| compound | system | method | remark | mean ICOHP per O–Ta bond, added O with 2 Ta neighbours [eV] | mean O-Ta bond order (ICOBI) for added O bonded to 2 Ta |
|---|---|---|---|---|---|
| bare TaN(100) in the cubic structure following oxygen adsorption, 10.4 × 10¹⁴ cm⁻² O added | A = 0.77 nm² per surface cell | r²SCAN+rVV10 | a rebuilt layer, which a real surface needn't reach; from a provisional projection; r2SCAN+rVV10's magnetism here may be an artefact; the slab may be too thin; the starting surface has a lower form | -6.72 | 0.87 |